Relaxed structures from a DFT study of OOH adsorbed on Ir(111) precovered with 3.1 acac per nm²

They can include metastable forms and reference structures, such as a clean host or a free molecule. Learned potentials proposed many of the starting structures, and made any amorphous part.

A slab (C25H36Ir150O12), relaxed in rev-vdW-DF2 with the first 100 atoms held:
223
Lattice="13.643 0 0 -6.8215 11.8152 0 0 0 30" pbc="T T F"
Ir 1.364 0.788 6
Ir 4.093 0.788 6
Ir 6.821 0.788 6
Ir 9.55 0.788 6
Ir 12.279 0.788 6
Ir 0 3.151 6
Ir 2.729 3.151 6
Ir 5.457 3.151 6
Ir 8.186 3.151 6
Ir 10.914 3.151 6
Ir -1.364 5.514 6
Ir 1.364 5.514 6
Ir 4.093 5.514 6
Ir 6.822 5.514 6
Ir 9.55 5.514 6
Ir -2.729 7.877 6
Ir 0 7.877 6
Ir 2.729 7.877 6
Ir 5.457 7.877 6
Ir 8.186 7.877 6
Ir -4.093 10.24 6
Ir -1.364 10.24 6
Ir 1.364 10.24 6
Ir 4.093 10.24 6
Ir 6.822 10.24 6
Ir 0 0 8.228
Ir 2.729 0 8.228
Ir 5.457 0 8.228
Ir 8.186 0 8.228
Ir 10.914 0 8.228
Ir -1.364 2.363 8.228
Ir 1.364 2.363 8.228
Ir 4.093 2.363 8.228
Ir 6.822 2.363 8.228
Ir 9.55 2.363 8.228
Ir -2.729 4.726 8.228
Ir 0 4.726 8.228
Ir 2.729 4.726 8.228
Ir 5.457 4.726 8.228
Ir 8.186 4.726 8.228
Ir -4.093 7.089 8.228
Ir -1.364 7.089 8.228
Ir 1.364 7.089 8.228
Ir 4.093 7.089 8.228
Ir 6.821 7.089 8.228
Ir -5.457 9.452 8.228
Ir -2.729 9.452 8.228
Ir 0 9.452 8.228
Ir 2.729 9.452 8.228
Ir 5.457 9.452 8.228
Ir 0 1.575 10.456
Ir 2.729 1.575 10.456
Ir 5.457 1.575 10.456
Ir 8.186 1.575 10.456
Ir 10.914 1.575 10.456
Ir -1.364 3.938 10.456
Ir 1.364 3.938 10.456
Ir 4.093 3.938 10.456
Ir 6.822 3.938 10.456
Ir 9.55 3.938 10.456
Ir -2.729 6.301 10.456
Ir 0 6.301 10.456
Ir 2.729 6.301 10.456
Ir 5.457 6.301 10.456
Ir 8.186 6.301 10.456
Ir -4.093 8.665 10.456
Ir -1.364 8.665 10.456
Ir 1.364 8.665 10.456
Ir 4.093 8.665 10.456
Ir 6.821 8.665 10.456
Ir -5.457 11.027 10.456
Ir -2.729 11.027 10.456
Ir 0 11.027 10.456
Ir 2.729 11.027 10.456
Ir 5.457 11.027 10.456
Ir 1.364 0.788 12.684
Ir 4.093 0.788 12.684
Ir 6.821 0.788 12.684
Ir 9.55 0.788 12.684
Ir 12.279 0.788 12.684
Ir 0 3.151 12.684
Ir 2.729 3.151 12.684
Ir 5.457 3.151 12.684
Ir 8.186 3.151 12.684
Ir 10.914 3.151 12.684
Ir -1.364 5.514 12.684
Ir 1.364 5.514 12.684
Ir 4.093 5.514 12.684
Ir 6.822 5.514 12.684
Ir 9.55 5.514 12.684
Ir -2.729 7.877 12.684
Ir 0 7.877 12.684
Ir 2.729 7.877 12.684
Ir 5.457 7.877 12.684
Ir 8.186 7.877 12.684
Ir -4.093 10.24 12.684
Ir -1.364 10.24 12.684
Ir 1.364 10.24 12.684
Ir 4.093 10.24 12.684
Ir 6.822 10.24 12.684
Ir 0.009 0.021 14.883
Ir 2.732 0 14.91
Ir 10.923 0.02 14.905
Ir -1.364 2.368 14.931
Ir 1.363 2.366 14.896
Ir 4.067 2.357 14.921
Ir 6.814 2.354 14.865
Ir 9.558 2.376 14.904
Ir -0.01 4.719 14.899
Ir 2.728 4.741 14.919
Ir 8.162 4.716 14.941
Ir 10.91 4.722 14.898
Ir -1.367 7.101 14.902
Ir 1.371 7.1 14.898
Ir 4.085 7.093 14.917
Ir 6.815 7.087 14.908
Ir 9.527 7.082 14.922
Ir -2.746 9.444 14.933
Ir 2.725 9.446 14.899
Ir 8.175 9.443 14.905
Ir -0.013 9.457 14.927
Ir 5.45 9.453 14.904
Ir -1.372 11.801 14.899
Ir 1.356 11.808 14.89
Ir 5.454 4.698 14.956
Ir 8.189 1.549 17.033
Ir 5.468 1.567 17.033
Ir -0.016 6.291 17.035
Ir -5.477 11.023 17.038
Ir 2.743 11.055 17.048
Ir 2.751 1.5 17.1
Ir 10.936 1.553 17.139
Ir -1.338 3.946 17.097
Ir 4.078 3.927 17.131
Ir 6.82 3.917 17.145
Ir 9.568 3.931 17.135
Ir 1.361 3.959 17.099
Ir -2.72 6.306 17.058
Ir 2.735 6.324 17.12
Ir 5.441 6.296 17.067
Ir 8.18 6.279 17.122
Ir -4.116 8.639 17.124
Ir -1.365 8.629 17.127
Ir 1.366 8.665 17.134
Ir 4.112 8.681 17.097
Ir 6.81 8.674 17.14
Ir 0.042 11.045 17.112
Ir 5.48 11.05 17.055
Ir 0.056 1.584 17.213
Ir -2.709 11.005 17.151
O 6.83 3.079 18.976
O 2.229 1.288 19.083
C 1.034 1.996 19.144
C 1.38 3.509 19.135
O 3.792 3.848 19.224
O -1.488 4.286 19.24
O 3.94 8.974 19.221
O 10.656 1.603 19.27
C 9.788 3.865 19.257
O 7.715 6.318 19.31
O 2.445 6.415 19.281
C 6.884 8.579 19.291
O -1.527 8.72 19.254
C 1.556 8.663 19.293
O -4.365 8.823 19.319
C -2.449 10.959 19.26
O -0.096 11.459 19.252
C -2.665 4.71 19.511
C 6.749 7.135 19.557
C 2.797 9.411 19.57
C -1.264 11.792 19.63
H 0.591 4.066 19.657
H 8.927 4.32 19.749
C 1.619 7.26 19.732
H 6.025 9.119 19.696
H 0.698 9.178 19.735
H -3.338 11.396 19.734
C 10.012 2.518 19.832
C 2.69 3.737 19.808
C 8.145 9.144 19.776
H 7.135 4.788 19.878
C -2.115 9.638 19.868
H -0.212 0.505 20.096
O 6.78 3.922 20.225
H 5.288 5.667 20.211
H -2.02 6.646 20.167
C 0.138 1.53 20.279
H 4.634 1.768 20.308
H 9.848 6.376 20.281
H -0.737 2.187 20.359
C -2.804 5.915 20.394
H 4.783 7.381 20.397
H 1.841 11.158 20.385
H 3.642 11.197 20.388
C 5.624 6.684 20.451
C 2.755 10.566 20.526
C 5.393 1.052 20.656
H 0.282 5.855 20.662
H 6.332 1.584 20.828
H -4.97 10.963 20.812
C 0.753 6.824 20.883
C -5.56 10.05 20.978
H -0.021 7.564 21.108
H 0.694 1.553 21.237
C 9.516 2.299 21.229
H 7.05 10.328 21.214
H 8.438 2.532 21.253
C 2.744 3.738 21.311
H -2.69 5.581 21.446
C -2.219 9.472 21.363
H 6.013 6.676 21.49
H 5.02 0.608 21.597
H 9.713 1.28 21.576
H -2.558 8.459 21.614
H 2.749 10.163 21.558
H 2.697 2.688 21.651
H 3.686 4.178 21.663
H 1.879 4.258 21.741
H 1.396 6.698 21.773
H -5.137 9.514 21.845
H -1.211 9.61 21.796
H -2.886 10.214 21.815
H 10.002 3.023 21.906

A slab (C25H36Ir150O12), relaxed in rev-vdW-DF2 with the first 100 atoms held:
223
Lattice="13.643 0 0 -6.8215 11.8152 0 0 0 30" pbc="T T F"
Ir 1.364 0.788 6
Ir 4.093 0.788 6
Ir 6.821 0.788 6
Ir 9.55 0.788 6
Ir 12.279 0.788 6
Ir 0 3.151 6
Ir 2.729 3.151 6
Ir 5.457 3.151 6
Ir 8.186 3.151 6
Ir 10.914 3.151 6
Ir -1.364 5.514 6
Ir 1.364 5.514 6
Ir 4.093 5.514 6
Ir 6.822 5.514 6
Ir 9.55 5.514 6
Ir -2.729 7.877 6
Ir 0 7.877 6
Ir 2.729 7.877 6
Ir 5.457 7.877 6
Ir 8.186 7.877 6
Ir -4.093 10.24 6
Ir -1.364 10.24 6
Ir 1.364 10.24 6
Ir 4.093 10.24 6
Ir 6.822 10.24 6
Ir 0 0 8.228
Ir 2.729 0 8.228
Ir 5.457 0 8.228
Ir 8.186 0 8.228
Ir 10.914 0 8.228
Ir -1.364 2.363 8.228
Ir 1.364 2.363 8.228
Ir 4.093 2.363 8.228
Ir 6.822 2.363 8.228
Ir 9.55 2.363 8.228
Ir -2.729 4.726 8.228
Ir 0 4.726 8.228
Ir 2.729 4.726 8.228
Ir 5.457 4.726 8.228
Ir 8.186 4.726 8.228
Ir -4.093 7.089 8.228
Ir -1.364 7.089 8.228
Ir 1.364 7.089 8.228
Ir 4.093 7.089 8.228
Ir 6.821 7.089 8.228
Ir -5.457 9.452 8.228
Ir -2.729 9.452 8.228
Ir 0 9.452 8.228
Ir 2.729 9.452 8.228
Ir 5.457 9.452 8.228
Ir 0 1.575 10.456
Ir 2.729 1.575 10.456
Ir 5.457 1.575 10.456
Ir 8.186 1.575 10.456
Ir 10.914 1.575 10.456
Ir -1.364 3.938 10.456
Ir 1.364 3.938 10.456
Ir 4.093 3.938 10.456
Ir 6.822 3.938 10.456
Ir 9.55 3.938 10.456
Ir -2.729 6.301 10.456
Ir 0 6.301 10.456
Ir 2.729 6.301 10.456
Ir 5.457 6.301 10.456
Ir 8.186 6.301 10.456
Ir -4.093 8.665 10.456
Ir -1.364 8.665 10.456
Ir 1.364 8.665 10.456
Ir 4.093 8.665 10.456
Ir 6.821 8.665 10.456
Ir -5.457 11.027 10.456
Ir -2.729 11.027 10.456
Ir 0 11.027 10.456
Ir 2.729 11.027 10.456
Ir 5.457 11.027 10.456
Ir 1.364 0.788 12.684
Ir 4.093 0.788 12.684
Ir 6.821 0.788 12.684
Ir 9.55 0.788 12.684
Ir 12.279 0.788 12.684
Ir 0 3.151 12.684
Ir 2.729 3.151 12.684
Ir 5.457 3.151 12.684
Ir 8.186 3.151 12.684
Ir 10.914 3.151 12.684
Ir -1.364 5.514 12.684
Ir 1.364 5.514 12.684
Ir 4.093 5.514 12.684
Ir 6.822 5.514 12.684
Ir 9.55 5.514 12.684
Ir -2.729 7.877 12.684
Ir 0 7.877 12.684
Ir 2.729 7.877 12.684
Ir 5.457 7.877 12.684
Ir 8.186 7.877 12.684
Ir -4.093 10.24 12.684
Ir -1.364 10.24 12.684
Ir 1.364 10.24 12.684
Ir 4.093 10.24 12.684
Ir 6.822 10.24 12.684
Ir 2.74 0.029 14.926
Ir 5.482 0.014 14.927
Ir 10.926 0.01 14.893
Ir -1.367 2.374 14.901
Ir 1.368 2.376 14.888
Ir 9.553 2.354 14.929
Ir -0.011 4.736 14.905
Ir 2.717 4.733 14.894
Ir 5.479 4.719 14.941
Ir 8.171 4.696 14.928
Ir 10.916 4.716 14.907
Ir -4.084 7.1 14.878
Ir -1.359 7.11 14.886
Ir 1.363 7.108 14.926
Ir 4.084 7.084 14.938
Ir 6.821 7.093 14.897
Ir 2.741 9.437 14.927
Ir 5.465 9.437 14.894
Ir -5.435 9.456 14.927
Ir -2.722 9.465 14.89
Ir -0.001 9.461 14.945
Ir -6.789 11.8 14.91
Ir 1.368 11.811 14.899
Ir 4.104 2.369 14.951
Ir 6.83 2.364 14.974
Ir -0.004 1.557 17.035
Ir -2.723 6.298 17.035
Ir 8.218 6.3 17.029
Ir 5.477 11.045 17.032
Ir 2.672 1.614 17.113
Ir 5.408 1.584 17.132
Ir 10.921 1.56 17.108
Ir 1.314 3.943 17.112
Ir 9.546 3.927 17.112
Ir 4.104 3.987 17.063
Ir -0.03 6.327 17.064
Ir 5.469 6.331 17.087
Ir -4.104 8.591 17.092
Ir 1.358 8.642 17.141
Ir 4.103 8.646 17.122
Ir 6.83 8.679 17.118
Ir -2.734 11.023 17.069
Ir -0.039 11.03 17.097
Ir 2.775 11.005 17.076
Ir -5.46 11.053 17.146
Ir 8.223 1.464 17.2
Ir 6.842 3.931 17.187
Ir -1.379 3.953 17.186
Ir 2.684 6.256 17.21
Ir -1.428 8.658 17.218
O 6.777 3.888 18.993
O 4.003 4.406 19.022
O 5.308 1.707 19.079
C 1.713 4.173 19.143
C 2.855 5.202 19.128
O -3.624 8.433 19.083
C -2.409 9.098 19.144
C -2.682 10.63 19.114
C 2.477 11.155 19.124
O 0.153 11.404 19.063
C 8.129 0.35 19.158
O 11.289 1.569 19.243
O 2.565 1.885 19.234
O 9.6 4.148 19.228
O 5.736 6.376 19.186
O 1.541 8.907 19.242
H 5.722 2.592 19.302
C -1.645 3.875 19.312
C 6.774 8.535 19.267
O 4.398 8.949 19.28
O -5.077 11.036 19.273
C 6.688 7.1 19.59
H -1.851 11.189 19.573
H 3.357 11.579 19.621
C 12.068 2.446 19.717
H 0.862 4.567 19.72
H 7.676 8.977 19.698
C 5.562 9.261 19.669
C 2.269 2.949 19.816
C 10.682 4.339 19.826
H -0.867 4.438 19.841
C 2.05 9.9 19.807
C -3.948 10.945 19.813
H 3.627 6.973 20.11
H -1.261 7.544 20.113
H 7.504 2.188 20.152
C 8.136 1.31 20.334
C 2.89 6.184 20.284
C -1.538 8.596 20.282
H -0.621 9.192 20.347
H 0.111 1.333 20.401
H 1.9 6.651 20.399
H 9.162 1.655 20.521
H 7.673 5.441 20.478
H 8.631 6.99 20.463
C 7.64 6.532 20.595
H 6.667 10.835 20.592
C 5.718 10.304 20.738
H 4.882 11.012 20.734
C -0.659 2.001 20.822
H -2.822 6.064 21.054
H 7.759 0.787 21.233
C 10.639 4.982 21.182
H 3.161 5.66 21.22
H -2.086 8.669 21.243
H -0.178 2.843 21.331
C 2.552 2.99 21.295
C 2.09 9.845 21.31
C -3.889 11.11 21.304
H 3.626 3.218 21.401
H 3.737 0 21.561
H 12.406 1.413 21.552
H 9.652 4.85 21.64
H 7.276 6.787 21.61
H 2.205 8.809 21.654
H 5.759 9.796 21.72
H 1.124 10.23 21.683
H 2.883 10.48 21.722
H -4.85 11.453 21.711
H 2.366 2.011 21.754
H 1.976 3.768 21.81
H -2.217 4.588 21.84
H -3.63 10.14 21.76

A slab (C25H36Ir150O12), relaxed in rev-vdW-DF2 with the first 100 atoms held:
223
Lattice="13.643 0 0 -6.8215 11.8152 0 0 0 30" pbc="T T F"
Ir 1.364 0.788 6
Ir 4.093 0.788 6
Ir 6.821 0.788 6
Ir 9.55 0.788 6
Ir 12.279 0.788 6
Ir 0 3.151 6
Ir 2.729 3.151 6
Ir 5.457 3.151 6
Ir 8.186 3.151 6
Ir 10.914 3.151 6
Ir -1.364 5.514 6
Ir 1.364 5.514 6
Ir 4.093 5.514 6
Ir 6.822 5.514 6
Ir 9.55 5.514 6
Ir -2.729 7.877 6
Ir 0 7.877 6
Ir 2.729 7.877 6
Ir 5.457 7.877 6
Ir 8.186 7.877 6
Ir -4.093 10.24 6
Ir -1.364 10.24 6
Ir 1.364 10.24 6
Ir 4.093 10.24 6
Ir 6.822 10.24 6
Ir 0 0 8.228
Ir 2.729 0 8.228
Ir 5.457 0 8.228
Ir 8.186 0 8.228
Ir 10.914 0 8.228
Ir -1.364 2.363 8.228
Ir 1.364 2.363 8.228
Ir 4.093 2.363 8.228
Ir 6.822 2.363 8.228
Ir 9.55 2.363 8.228
Ir -2.729 4.726 8.228
Ir 0 4.726 8.228
Ir 2.729 4.726 8.228
Ir 5.457 4.726 8.228
Ir 8.186 4.726 8.228
Ir -4.093 7.089 8.228
Ir -1.364 7.089 8.228
Ir 1.364 7.089 8.228
Ir 4.093 7.089 8.228
Ir 6.821 7.089 8.228
Ir -5.457 9.452 8.228
Ir -2.729 9.452 8.228
Ir 0 9.452 8.228
Ir 2.729 9.452 8.228
Ir 5.457 9.452 8.228
Ir 0 1.575 10.456
Ir 2.729 1.575 10.456
Ir 5.457 1.575 10.456
Ir 8.186 1.575 10.456
Ir 10.914 1.575 10.456
Ir -1.364 3.938 10.456
Ir 1.364 3.938 10.456
Ir 4.093 3.938 10.456
Ir 6.822 3.938 10.456
Ir 9.55 3.938 10.456
Ir -2.729 6.301 10.456
Ir 0 6.301 10.456
Ir 2.729 6.301 10.456
Ir 5.457 6.301 10.456
Ir 8.186 6.301 10.456
Ir -4.093 8.665 10.456
Ir -1.364 8.665 10.456
Ir 1.364 8.665 10.456
Ir 4.093 8.665 10.456
Ir 6.821 8.665 10.456
Ir -5.457 11.027 10.456
Ir -2.729 11.027 10.456
Ir 0 11.027 10.456
Ir 2.729 11.027 10.456
Ir 5.457 11.027 10.456
Ir 1.364 0.788 12.684
Ir 4.093 0.788 12.684
Ir 6.821 0.788 12.684
Ir 9.55 0.788 12.684
Ir 12.279 0.788 12.684
Ir 0 3.151 12.684
Ir 2.729 3.151 12.684
Ir 5.457 3.151 12.684
Ir 8.186 3.151 12.684
Ir 10.914 3.151 12.684
Ir -1.364 5.514 12.684
Ir 1.364 5.514 12.684
Ir 4.093 5.514 12.684
Ir 6.822 5.514 12.684
Ir 9.55 5.514 12.684
Ir -2.729 7.877 12.684
Ir 0 7.877 12.684
Ir 2.729 7.877 12.684
Ir 5.457 7.877 12.684
Ir 8.186 7.877 12.684
Ir -4.093 10.24 12.684
Ir -1.364 10.24 12.684
Ir 1.364 10.24 12.684
Ir 4.093 10.24 12.684
Ir 6.822 10.24 12.684
Ir 5.441 0.017 14.924
Ir 13.63 0.013 14.936
Ir 1.352 2.358 14.886
Ir 4.116 2.369 14.932
Ir 6.831 2.372 14.86
Ir 9.553 2.375 14.898
Ir 12.269 2.36 14.895
Ir -2.731 4.729 14.937
Ir -0.022 4.718 14.884
Ir 2.729 4.734 14.9
Ir 5.448 4.744 14.91
Ir 8.195 4.741 14.901
Ir -4.089 7.104 14.943
Ir -1.376 7.093 14.936
Ir 1.362 7.09 14.907
Ir 4.092 7.088 14.904
Ir 6.826 7.092 14.917
Ir -0.01 9.446 14.891
Ir -5.447 9.464 14.906
Ir -2.722 9.455 14.944
Ir 2.707 9.451 14.921
Ir 5.46 9.481 14.916
Ir -4.095 11.808 14.905
Ir 1.358 11.81 14.887
Ir 4.069 11.803 14.93
Ir 2.735 1.604 17.044
Ir 8.191 1.591 17.022
Ir 1.359 3.94 17.033
Ir 6.818 3.94 17.029
Ir 0.067 1.601 17.09
Ir 5.472 1.58 17.139
Ir 10.889 1.568 17.091
Ir 4.095 3.932 17.122
Ir 9.547 3.918 17.107
Ir 0 6.245 17.056
Ir -2.695 6.292 17.145
Ir 5.483 6.308 17.11
Ir 1.391 8.589 17.083
Ir -4.067 8.676 17.131
Ir 4.114 8.681 17.051
Ir 6.808 8.661 17.055
Ir -5.458 11.023 17.123
Ir -2.72 11.036 17.115
Ir -0.001 11.035 17.074
Ir 2.69 11.007 17.128
Ir 5.441 11.018 17.143
Ir -1.347 3.877 17.229
Ir 2.736 6.277 17.162
Ir 8.189 6.301 17.16
Ir -1.292 8.679 17.219
O 6.238 1.962 18.964
C 11.235 1.783 19.135
O -0.049 2.082 19.077
C -1.232 2.807 19.148
O 0.948 8.435 19.06
C -0.265 9.088 19.148
C -0.018 10.616 19.118
O 9.052 3.78 19.225
O 3.877 3.949 19.252
C 8.342 6.072 19.266
C 2.899 6.154 19.294
O -2.896 6.361 19.258
O 5.268 6.617 19.28
O -4.401 8.793 19.311
C -5.344 11.007 19.276
O 2.366 11.086 19.254
O 5.27 11.325 19.262
O -2.968 11.368 19.314
C 4.081 7.021 19.534
H 10.358 2.208 19.645
C 8.202 4.63 19.632
H -0.855 11.091 19.633
C -4.141 11.771 19.62
C -5.292 9.604 19.703
H -6.227 11.509 19.675
C 11.644 0.537 19.825
C 3.182 4.811 19.837
H 2.006 6.599 19.752
H 7.531 6.623 19.754
C 1.232 11.025 19.796
H 4.957 0.797 19.873
C 9.663 6.431 19.873
H 4.62 9.045 20.036
H -0.447 4.562 20.14
O 5.526 1.535 20.222
H 2.874 8.655 20.244
C -1.214 3.791 20.305
H 6.2 4.518 20.348
H -1.192 7.504 20.26
C 3.899 8.276 20.34
C -1.069 8.592 20.331
H 1.555 1.612 20.366
H -2.187 4.288 20.398
H -2.059 9.069 20.354
H 3.344 1.808 20.498
C 2.508 1.104 20.567
C 7.211 4.232 20.679
H 7.069 8.165 20.703
C 7.417 9.199 20.811
H 6.552 9.871 20.842
H 7.238 3.153 20.858
H 1.657 4.096 21.129
C 2.684 4.493 21.218
C 1.14 11.409 21.24
H 7.299 0.476 21.3
C 11.634 0.508 21.33
H -0.99 3.26 21.252
H -0.533 8.825 21.273
C 9.751 6.622 21.365
H 4.085 8.019 21.403
H 2.474 0.693 21.596
H 7.419 4.789 21.61
H -3.125 7.366 21.61
H 12.625 0.855 21.676
H 10.88 1.19 21.743
H 3.312 3.727 21.689
H 4.656 11.302 21.702
H 2.124 11.63 21.666
H 2.636 5.397 21.841
H 10.061 5.662 21.817
H 8.787 6.91 21.799
H 7.96 9.29 21.77
H 0.646 10.609 21.815

A slab (C25H35Ir150O10), relaxed in rev-vdW-DF2 with the first 100 atoms held:
220
Lattice="13.643 0 0 -6.8215 11.8152 0 0 0 30" pbc="T T F"
Ir 1.364 0.788 6
Ir 4.093 0.788 6
Ir 6.821 0.788 6
Ir 9.55 0.788 6
Ir 12.279 0.788 6
Ir 0 3.151 6
Ir 2.729 3.151 6
Ir 5.457 3.151 6
Ir 8.186 3.151 6
Ir 10.914 3.151 6
Ir -1.364 5.514 6
Ir 1.364 5.514 6
Ir 4.093 5.514 6
Ir 6.822 5.514 6
Ir 9.55 5.514 6
Ir -2.729 7.877 6
Ir 0 7.877 6
Ir 2.729 7.877 6
Ir 5.457 7.877 6
Ir 8.186 7.877 6
Ir -4.093 10.24 6
Ir -1.364 10.24 6
Ir 1.364 10.24 6
Ir 4.093 10.24 6
Ir 6.822 10.24 6
Ir 0 0 8.228
Ir 2.729 0 8.228
Ir 5.457 0 8.228
Ir 8.186 0 8.228
Ir 10.914 0 8.228
Ir -1.364 2.363 8.228
Ir 1.364 2.363 8.228
Ir 4.093 2.363 8.228
Ir 6.822 2.363 8.228
Ir 9.55 2.363 8.228
Ir -2.729 4.726 8.228
Ir 0 4.726 8.228
Ir 2.729 4.726 8.228
Ir 5.457 4.726 8.228
Ir 8.186 4.726 8.228
Ir -4.093 7.089 8.228
Ir -1.364 7.089 8.228
Ir 1.364 7.089 8.228
Ir 4.093 7.089 8.228
Ir 6.821 7.089 8.228
Ir -5.457 9.452 8.228
Ir -2.729 9.452 8.228
Ir 0 9.452 8.228
Ir 2.729 9.452 8.228
Ir 5.457 9.452 8.228
Ir 0 1.575 10.456
Ir 2.729 1.575 10.456
Ir 5.457 1.575 10.456
Ir 8.186 1.575 10.456
Ir 10.914 1.575 10.456
Ir -1.364 3.938 10.456
Ir 1.364 3.938 10.456
Ir 4.093 3.938 10.456
Ir 6.822 3.938 10.456
Ir 9.55 3.938 10.456
Ir -2.729 6.301 10.456
Ir 0 6.301 10.456
Ir 2.729 6.301 10.456
Ir 5.457 6.301 10.456
Ir 8.186 6.301 10.456
Ir -4.093 8.665 10.456
Ir -1.364 8.665 10.456
Ir 1.364 8.665 10.456
Ir 4.093 8.665 10.456
Ir 6.821 8.665 10.456
Ir -5.457 11.027 10.456
Ir -2.729 11.027 10.456
Ir 0 11.027 10.456
Ir 2.729 11.027 10.456
Ir 5.457 11.027 10.456
Ir 1.364 0.788 12.684
Ir 4.093 0.788 12.684
Ir 6.821 0.788 12.684
Ir 9.55 0.788 12.684
Ir 12.279 0.788 12.684
Ir 0 3.151 12.684
Ir 2.729 3.151 12.684
Ir 5.457 3.151 12.684
Ir 8.186 3.151 12.684
Ir 10.914 3.151 12.684
Ir -1.364 5.514 12.684
Ir 1.364 5.514 12.684
Ir 4.093 5.514 12.684
Ir 6.822 5.514 12.684
Ir 9.55 5.514 12.684
Ir -2.729 7.877 12.684
Ir 0 7.877 12.684
Ir 2.729 7.877 12.684
Ir 5.457 7.877 12.684
Ir 8.186 7.877 12.684
Ir -4.093 10.24 12.684
Ir -1.364 10.24 12.684
Ir 1.364 10.24 12.684
Ir 4.093 10.24 12.684
Ir 6.822 10.24 12.684
Ir 13.631 0.012 14.939
Ir 1.352 2.356 14.884
Ir 4.103 2.384 14.902
Ir 6.83 2.387 14.88
Ir 9.55 2.379 14.895
Ir 12.269 2.356 14.897
Ir -0.023 4.716 14.887
Ir 2.733 4.737 14.909
Ir 5.459 4.736 14.929
Ir 8.188 4.735 14.897
Ir 10.908 4.722 14.945
Ir -4.088 7.104 14.934
Ir -1.386 7.082 14.948
Ir 1.354 7.087 14.913
Ir 4.088 7.085 14.907
Ir 6.811 7.088 14.903
Ir -2.727 9.446 14.935
Ir -0.012 9.447 14.903
Ir 2.702 9.448 14.924
Ir -5.448 9.463 14.906
Ir 5.457 9.482 14.913
Ir -4.093 11.807 14.906
Ir -1.38 11.811 14.9
Ir 1.355 11.814 14.891
Ir 4.065 11.8 14.933
Ir 2.758 1.606 17.04
Ir 8.171 1.573 17.027
Ir 1.369 3.932 17.037
Ir 4.109 8.684 17.05
Ir 6.803 8.658 17.046
Ir 0.078 1.594 17.091
Ir 5.483 1.591 17.055
Ir 10.896 1.557 17.086
Ir 4.122 3.911 17.139
Ir 9.561 3.877 17.083
Ir -0.008 6.24 17.061
Ir 5.469 6.31 17.108
Ir 8.172 6.324 17.096
Ir 1.379 8.589 17.092
Ir -4.065 8.671 17.131
Ir -5.455 11.023 17.131
Ir -2.709 11.04 17.099
Ir 2.686 11.002 17.136
Ir 5.444 11.012 17.145
Ir -0.013 11.059 17.099
Ir -1.334 3.872 17.228
Ir 6.87 3.946 17.212
Ir -2.718 6.285 17.161
Ir 2.725 6.276 17.161
Ir -1.304 8.68 17.218
C 11.257 1.776 19.129
O -0.019 2.079 19.083
C -1.206 2.797 19.148
O 9.066 3.688 19.058
C 7.85 4.349 19.139
C 8.149 5.874 19.134
O 0.909 8.445 19.068
C -0.041 10.634 19.143
C -0.307 9.099 19.152
O -2.884 11.252 19.243
O 3.856 3.932 19.281
C 2.851 6.126 19.299
O -3.085 6.226 19.257
O 5.216 6.606 19.265
O -4.426 8.76 19.285
C -5.276 11.018 19.297
O 2.354 11.062 19.271
O 5.283 11.317 19.263
C 4.028 6.998 19.528
H 10.376 2.216 19.622
H 7.334 6.401 19.645
H -0.875 11.143 19.645
C -4.014 11.713 19.59
H 1.955 6.572 19.749
C -5.286 9.602 19.68
H -6.123 11.564 19.719
C 11.657 0.531 19.823
C 3.128 4.783 19.842
C 9.443 6.141 19.821
C 1.221 11.007 19.814
H 4.56 9.026 20.03
H 6.778 2.76 20.128
H -0.449 4.568 20.131
H -1.288 7.495 20.197
H 2.816 8.625 20.248
H 1.874 1.685 20.313
C -1.207 3.788 20.297
C 7.008 3.825 20.289
C 3.844 8.252 20.336
C -1.135 8.577 20.31
H -2.115 9.072 20.345
H 3.68 1.679 20.392
H -2.186 4.273 20.379
H 6.065 4.381 20.362
C 2.77 1.079 20.512
H 6.983 8.163 20.516
C 7.376 9.165 20.733
H 6.547 9.876 20.812
H 1.555 4.07 21.075
H -0.981 3.267 21.249
H 7.565 3.928 21.241
C 2.581 4.456 21.202
C 11.631 0.505 21.327
H 7.583 0.605 21.325
C 9.467 6.2 21.324
H -0.6 8.758 21.264
C 1.151 11.388 21.266
H 4.039 7.993 21.397
H 2.707 0.707 21.553
H 12.597 0.906 21.684
H 10.838 1.151 21.726
H 3.184 3.679 21.688
H 9.6 5.169 21.698
H 8.521 6.581 21.728
H -3.33 6.806 21.673
H 7.905 9.13 21.703
H 4.7 11.294 21.702
H 2.142 11.358 21.735
H 2.521 5.353 21.834
H 0.444 10.744 21.808
